DFT results

Compound  Case  Functional  Energy of the slab's lowest unoccupied state relative to the vacuum level after reaction and removal of any gas-phase product [eV]
α-cristobalite SiO2(101) surface with 4.9 single silanol groups/nm²  reaction O-SiH(NMe2)2* + OH → O-SiH(NMe2)(OH)* + NMe2 (ligand's substitution by a radical; following O-H* + SiH(NMe2)3 → O-SiH(NMe2)2* + HNMe2; the grafted Si is bonded to one O of the surface), computational cell spanning 1.63 nm^2  HSE06-D3(BJ)//r2SCAN+rVV10  -0.99